Task: estimate the OFR2 result for OsKOCl4 (P-1).
Answer: density of states N(E) averaged over approximately E_F ± 0.4 eV 0.523 states/eV per atom, near-E_F spin polarization -32.47 % and largest local magnetic moment (spin contribution) 0.593 μ_B